Calculated properties

rhombohedral Li2TlB2 (R-3m) by r²SCAN+rVV10 => net magnetic moment μ 0.0 μ_B/atom
hexagonal KRh6Sb4 (P-6m2) by PBEsol with the coupling to phonons => Sommerfeld coefficient 21.66 mJ/(mol K²)